Formula  Symmetry  Theory  Result
rhombohedral zirconium sulfocarbide  R-3m, rhombohedral  DFT-PBEsol  electron-phonon resistivity at 300 K along the direction of highest conductivity 21.58 μΩ cm; ρ_max/ρ_min over crystal directions 4.89; electron-phonon resistivity at 77 K in the Ziman approximation 3.02 μΩ cm; temperature coefficient of the phonon-limited resistivity at 300 K 0.409 % per K; electron momentum relaxation time at 300 K (Drude model) 11.7 fs; unscreened plasma energy ħω_p calculated with the PBEsol functional 3.78 eV
MgPb2H  P4/nmm  DFT-PBEsol  electron-phonon resistivity at 300 K along the direction of highest conductivity 23.56 μΩ cm; ρ_max/ρ_min over crystal directions 1.84; electron-phonon resistivity at 77 K in the Ziman approximation 6.37 μΩ cm; temperature coefficient of the phonon-limited resistivity at 300 K 0.35 % per K; electron momentum relaxation time at 300 K (Drude model) 3.7 fs; unscreened plasma energy ħω_p calculated with the PBEsol functional 6.91 eV
orthorhombic Ag4 Ca1 Mg1  Cmmm, orthorhombic  DFT-PBEsol  electron-phonon resistivity at 300 K along the direction of highest conductivity 5.02 μΩ cm; ρ_max/ρ_min over crystal directions 2.32; ρ(300 K) for 8 nm × 8 nm wire 12.7 μΩ cm
tetragonal In1 Mg1  P4/mmm, tetragonal  DFT (r2SCAN)  electron-phonon resistivity at 300 K along the direction of highest conductivity 5.06 μΩ cm; ρ_max/ρ_min over crystal directions 1.23; electrical resistivity due to phonon scattering at 77 K, calculated with Ziman's formula and the r2SCAN functional 1.09 μΩ cm; r2SCAN relative temperature coefficient of the electron-phonon resistivity, d(ln ρ)/dT, at 300 K 0.347 % per K; electron transport lifetime τtr at 300 K (Drude model, r2SCAN) 9.8 fs; r2SCAN plasma frequency 9.63 eV
hexagonal Ge2 Ni3 Pd3 Si1  P-62m, hexagonal  DFT-PBEsol  electron-phonon resistivity at 300 K along the direction of highest conductivity 16.08 μΩ cm; ρ_max/ρ_min over crystal directions 1.13; electron-phonon resistivity at 77 K in the Ziman approximation 3.00 μΩ cm; temperature coefficient of the phonon-limited resistivity at 300 K 0.36 % per K; electron momentum relaxation time at 300 K (Drude model) 19.3 fs; unscreened plasma energy ħω_p calculated with the PBEsol functional 3.82 eV
tetragonal Al4 Ga1 Li1 Zr2  P4/mmm, tetragonal  DFT-PBEsol  electron-phonon resistivity at 300 K along the direction of highest conductivity 9.04 μΩ cm; ρ_max/ρ_min over crystal directions 1.03; electron-phonon resistivity at 77 K in the Ziman approximation 0.94 μΩ cm; temperature coefficient of the phonon-limited resistivity at 300 K 0.396 % per K; electron momentum relaxation time at 300 K (Drude model) 24.1 fs; unscreened plasma energy ħω_p calculated with the PBEsol functional 4.69 eV
hexagonal Ba1 Pd1 Sb1  P-6m2, hexagonal  DFT (r2SCAN)  electron-phonon resistivity at 300 K along the direction of highest conductivity 20.37 μΩ cm; ρ_max/ρ_min over crystal directions 13.77; electrical resistivity due to phonon scattering at 77 K, calculated with Ziman's formula and the r2SCAN functional 6.36 μΩ cm; r2SCAN relative temperature coefficient of the electron-phonon resistivity, d(ln ρ)/dT, at 300 K 0.34 % per K; electron transport lifetime τtr at 300 K (Drude model, r2SCAN) 9.5 fs; r2SCAN plasma frequency 4.17 eV
hexagonal Al3 La1 Pd2  P6/mmm, hexagonal  DFT-PBEsol  electron-phonon resistivity at 300 K along the direction of highest conductivity 14.49 μΩ cm; ρ_max/ρ_min over crystal directions 1.22; electron-phonon resistivity at 77 K in the Ziman approximation 2.73 μΩ cm; temperature coefficient of the phonon-limited resistivity at 300 K 0.36 % per K; electron momentum relaxation time at 300 K (Drude model) 10.1 fs; unscreened plasma energy ħω_p calculated with the PBEsol functional 5.42 eV